{"compound": "VSbF₈", "space_group": "C2/m", "method": "r²SCAN+rVV10", "highest magnetic moment on any atom [Bohr magnetons]": 1.42, "volume magnetization μ_0M [T]": 0.00, "FM stabilisation energy against the most favourable competing order [meV per magnetic atom]": -1}
{"compound": "Cu₂Ni₂O₅", "space_group": "P2/m", "method": "r²SCAN+U", "highest magnetic moment on any atom [Bohr magnetons]": 1.65, "volume magnetization μ_0M [T]": 0.00, "magnitude of the spin polarization at the Fermi level [%]": 0.00, "FM stabilisation energy against the most favourable competing order [meV per magnetic atom]": -117.1}
{"compound": "Mn₂Au₂Te", "space_group": "I4̄m2", "method": "r²SCAN+rVV10", "remark": "the magnetic order is undecided", "highest magnetic moment on any atom [Bohr magnetons]": 4.40, "volume magnetization μ_0M [T]": 0.00, "magnitude of the spin polarization at the Fermi level [%]": 0.00, "FM stabilisation energy against the most favourable competing order [meV per magnetic atom]": -56}
{"compound": "LaVF₇", "space_group": "P2₁/c", "method": "r²SCAN+U+rVV10", "remark": "the magnetic order is undecided", "highest magnetic moment on any atom [Bohr magnetons]": 0.77, "volume magnetization μ_0M [T]": 0.11, "FM stabilisation energy against the most favourable competing order [meV per magnetic atom]": 0.0}
{"compound": "ScMgNi₅", "space_group": "P4/nmm", "method": "DFT (r2SCAN)", "remark": "the magnetic order is undecided", "highest magnetic moment on any atom [Bohr magnetons]": 0.37, "volume magnetization μ_0M [T]": 0.00, "magnitude of the spin polarization at the Fermi level [%]": 0.00, "FM stabilisation energy against the most favourable competing order [meV per magnetic atom]": -2}
{"compound": "Ti₂VO₆", "space_group": "P2₁/c", "method": "r²SCAN+U", "remark": "the magnetic order is undecided", "highest magnetic moment on any atom [Bohr magnetons]": 0.76, "volume magnetization μ_0M [T]": 0.13, "FM stabilisation energy against the most favourable competing order [meV per magnetic atom]": 0.0}
{"compound": "BaNiTiO₄", "space_group": "Fmm2", "method": "r²SCAN+U", "highest magnetic moment on any atom [Bohr magnetons]": 1.65, "volume magnetization μ_0M [T]": 0.00, "FM stabilisation energy against the most favourable competing order [meV per magnetic atom]": -101}
{"compound": "MnZrNbN₂", "space_group": "P4/nmm", "method": "DFT (r2SCAN)", "highest magnetic moment on any atom [Bohr magnetons]": 2.72, "volume magnetization μ_0M [T]": 0.00, "magnitude of the spin polarization at the Fermi level [%]": 0.00, "FM stabilisation energy against the most favourable competing order [meV per magnetic atom]": -136}
{"compound": "Mn6AlSi", "space_group": "P4/mmm", "method": "DFT (r2SCAN)", "highest magnetic moment on any atom [Bohr magnetons]": 3.55, "volume magnetization μ_0M [T]": 0.35, "magnitude of the spin polarization at the Fermi level [%]": 77, "FM stabilisation energy against the most favourable competing order [meV per magnetic atom]": -195}
{"compound": "CuZnO₂", "space_group": "C2/m", "method": "r²SCAN+U", "highest magnetic moment on any atom [Bohr magnetons]": 0.65, "volume magnetization μ_0M [T]": 0.00, "FM stabilisation energy against the most favourable competing order [meV per magnetic atom]": -9}
{"compound": "CaMn₂N₂", "space_group": "P3̄m1", "method": "DFT (r2SCAN)", "highest magnetic moment on any atom [Bohr magnetons]": 3.45, "volume magnetization μ_0M [T]": 0.00, "FM stabilisation energy against the most favourable competing order [meV per magnetic atom]": -461.6}
{"compound": "V₂NiH₆", "space_group": "P2₁/m", "method": "DFT (r2SCAN)", "highest magnetic moment on any atom [Bohr magnetons]": 1.38, "volume magnetization μ_0M [T]": 0.00, "magnitude of the spin polarization at the Fermi level [%]": 0.00}